First-principles data

crystal & space group & case & theory & total (electronic + ionic) dielectric constant \\
\hline
CuAuAl2O4 & #187 & (1+1) SL & PBEsol & 11 \\